Compound, Symmetry, Case, Functional, Remark, Result
reaction AlH(hfac)* → Al(hfac)* + H* on Al/Cu-terminated η2-CuAl(001) (axes b < c < a), -, hfac: hexafluoroacetylacetonate, rev-vdW-DF2, -, Al-H bond length in the transition state (breaking bond) 2.55 angstrom; TS imaginary mode frequency with a frozen slab (absolute value) 474 cm⁻¹; net Bader charge of the adsorbate at the transition state -1.69 e; zero-point energy correction to the forward activation energy -0.07 eV
GaAs, -, "Ga_{As}-Va_{As} pair, defect charge of +1", r2SCAN, -, Bader charge on a single As atom at 6.5 Å from the defect centre -0.65 e
fluorinated monoclinic HfO₂(1̄11) surface (18.3 F/nm²), -, "C atom (bonded to O and Co; C-O 1.14 Å, C-Co 1.73 Å) of intact adsorbed CoCp(CO)2, adsorbed at a surface density of 0.76 × 10¹⁴ per cm²", r2SCAN ΔSCF on r2SCAN+rVV10 geometries, "not checked against measurements; the surface is metastable, as it has a lower form; a bond of the surface opens", core-level C 1s binding-energy shift (relative to C bonded to O and Co in gaseous CoCp(CO)2) 0.39 eV; initial-state part of the C 1s shift (relative to C bonded to O and Co in gaseous CoCp(CO)2) 1.19 eV; final-state (screening) part of the C 1s shift (relative to C bonded to O and Co in gaseous CoCp(CO)2) -0.80 eV
a shorted capacitor of polar (Pca21) Hf0.5Zr0.5O2 (001) between RuAl(110) electrodes, -, "8 cation planes thick, ordered alloy, CsCl-type RuAl strained to fit the film, abrupt single-domain model, polarization counted from cubic fluorite, with 1/2 O added for each outermost cation at its top interface, polarized away from the top interface, planes counted from the interface that the polarization points away from", r2SCAN+rVV10, not checked against measurements, layer-resolved out-of-plane cation–anion polar shift (cation layer 7) 0.30 angstrom
additional Ir atom in porous low-k organosilicate (SiCOH) containing two CH3 groups for every three Si, -, "0 charge state, average over supercells", r2SCAN+rVV10 on r2SCAN geometries, not checked against measurements; the glass is a bond-switching model; a saddle is unconfirmed, migration barrier over 10 Å from the lowest-energy site 2.04 eV
WC, P6̄m2, "vacancy-mediated migration of antimony, substitutional on the C site, paired with V_C", r2SCAN, this method missed its lab check, diffusion activation energy at constant vacancy concentration 3.90 eV
amorphous Ga-Zn-O with Ga:Zn = 1:2, -, "Ga atom (bonded to 4 O; 3.53 Å from the defect) at an O vacancy (charge +2; the missing O was bonded to 1 Ga and 3 Zn; nearest metals Zn at 2.5 Å, Zn at 2.7 Å, Zn at 2.8 Å, Zn at 2.9 Å and Ga at 3.0 Å)", HSE06 on r2SCAN geometries, "such values missed their lab check; a learned potential made the glass; includes a lasting rearrangement of the glass; the sign means little, as η is near 1", nuclear quadrupole coupling constant C_Q of ⁷¹Ga 18.3 MHz
hydroxylated hexagonal La₂O₃(0001) (10.0 OH nm⁻²), -, "reaction OH* + aniline → NHPh* + H2O (surface group's replacement), surface cell area 1.20 nm²", rev-vdW-DF2//r2SCAN+rVV10, not checked against measurements, "energy of the separated products relative to the separated reactants, at the best site found 0.39 eV"
GaN, -, "O_{N}-Va_{N} pair, charge +1, spin 1/2, about Cs symmetry, nucleus: Ga with 3 N at 1.94 to 1.97 Å, 3.12 Å from the atom with the most spin, mean of 2 alike", HSE06, the isotropic part lacks core polarization, ⁶⁹Ga A-tensor eigenvalue of least magnitude 594 MHz; ⁶⁹Ga principal hyperfine coupling constant (second largest in magnitude) 596 MHz; principal value of A(⁶⁹Ga) with the greatest magnitude 690 MHz
amorphous In-Ga-Zn oxide (In:Ga:Zn = 5:1:6), -, "O atom (bonded to 2 In and 2 Zn; 3.91 Å from the defect) at interstitial H (charge -1; as H on metal; nearest metals Zn at 1.6 Å, In at 2.0 Å, In at 3.3 Å, In at 3.3 Å and Zn at 3.4 Å)", HSE06 on r2SCAN geometries, such values missed their lab check; a learned potential made the glass; usually not the lowest form at this charge, ¹⁷O quadrupole coupling C_Q (eQV_zz/h) 5.31 MHz
amorphous In-Ga-Zn-O (In:Ga:Zn = 5:1:3), -, "O atom (neighbours Zn at 1.97 Å (which has 5 O), In at 2.12 Å (5 O), In at 2.14 Å (5 O), Zn at 2.27 Å (5 O)), defect-free quenched configuration #6", HSE06 ΔSCF on r2SCAN geometries, not checked against measurements; a learned potential made the glass, XPS chemical shift ΔEb of the O 1s level relative to its mean in the defect-free film -0.20 eV
atomic phosphorus incorporated interstitially just below the (0001)-oriented Ti surface, -, "most stable subsurface site at depths of 2.15 to 4.3 Å, 1.9 P per nm²", rev-vdW-DF2, "magnetic, but relaxed without spin; a whole plane shifted sideways, so it may depend on the slab's size", maximum atomic displacement d_max in the host 1.07 angstrom; host-lattice distortion energy E_dist 1.90 eV